Simulation summary

[r2SCAN] ScZrTaB6 (Amm2): energy above the lowest-energy combination of other phases = 28 meV/atom, DOS at EF = 0.12 per eV per atom
[HSE06] rubidium hexafluorohafnate (I4/m, #87): net magnetization = 0.0 μ_B/atom
[HSE06] barium calcium carbonate (R3, #146): net magnetization = 0.0 μ_B/atom
[r2SCAN+U] lanthanum vanadite (Imma, #74): theoretical density = 6.53 g/cm3
[r2SCAN] PtRuTe4 (Pmn21): gravimetric O2 uptake in the first step = 11.9 %
[HSEsol] Cl4 S2 Se2 Ti3 (P2/m, #10): calculated lowest direct bandgap = 0.49 eV, theoretical density = 3.31 g/cm3, energy above the lowest-energy combination of other phases = 28 meV/atom
[PBE] thorium oxysulfide (P4/nmm, #129): theoretical density = 8.66 g/cm3, energy above the lowest-energy combination of other phases = -88 meV/atom, atomisation energy per atom = 7.19 eV atom⁻¹ [expt.: density = 8.78 g/cm³ (PbFCl type, X-ray density)]
[r2SCAN+U] barium chromium ruthenium oxide Ba2CrRuO6 (P-3m1, #164): net magnetization = 0.0 μ_B/atom
[r2SCAN] lithium copper oxide LiCu5O8 (I-4m2, #119): cell volume per atom = 10 Å³ per atom
[r2SCAN] rubidium sodium molybdenum oxide RbNaMoO4 (P2_1, #4): shear elastic modulus = 12 GPa, elastic modulus = 32 GPa
[r2SCAN+rVV10] mercury(II) bromide (Pnma, #62): ΔHf = -0.5 eV atom⁻¹ [expt.: HgBr2 (orthorhombic, Cmc21): formation enthalpy = -170.7 kJ/mol (298.15 K)]
[r2SCAN] lanthanum ruthenium osmium silicide La2RuOsSi2 (P-4m2, #115): theoretical density = 7.97 g/cm3, energy above the lowest-energy combination of other phases = -4 meV/atom, atomisation energy per atom = 6.05 eV atom⁻¹, DOS at EF = 0.72 per eV per atom
[r2SCAN+U] potassium chromium fluoride K3CrF6 (Fm-3m, #225): theoretical density = 2.84 g/cm3, energy above the lowest-energy combination of other phases = 28 meV/atom
[DD-RSH-CAM with spin-orbit coupling] beta-zinc diphosphide (P2_1/c, #14): calculated energy by which the lowest direct gap exceeds the band gap with the DD-RSH-CAM functional = 0.00 eV
[r2SCAN+U] manganese vanadium oxide Mn2V3O8 (P6_3mc, #186): theoretical density = 4.52 g/cm3, energy above the lowest-energy combination of other phases = 50 meV/atom
[r2SCAN linear response] perovskite potassium cobalt trifluoride: molecular-field Néel point from a linear-response calculation = 293 K
[r2SCAN+rVV10] cesium tantalum sulfide CsTaS3 (Pna2_1, #33): theoretical density = 4.90 g/cm3, energy above the lowest-energy combination of other phases = -41 meV/atom, atomisation energy per atom = 5.04 eV atom⁻¹
[r2SCAN] sodium chromium hydride Na3Cr2H9 (R3m, #160): maximum local magnetic moment = 1.98 μB, volume magnetization μ0M = 0.00 T
[r2SCAN] ruthenium osmium boride RuOsB2 (Imm2, #44): ΔHf = -0.3 eV atom⁻¹
[r2SCAN+rVV10] cesium nickel iodide Cs3Ni2I7 (Cm, #8): net magnetization = 0.0 μ_B/atom
[PBEsol] strontium palladium silicide SrPd2Si2 (I4/mmm, #139): calculated bandgap = 0.0 eV
[r2SCAN] LaMgIn (P-62m): shear elastic modulus = 34 GPa, elastic modulus = 84 GPa
[r2SCAN] La2MgReO6 (R-3): theoretical density = 7.75 g/cm3, energy above the lowest-energy combination of other phases = 69 meV/atom, atomisation energy per atom = 6.40 eV atom⁻¹
[r2SCAN] Fe2Co2Rh intermetallic (R-3m, #166): net magnetization = 2.1 μ_B/atom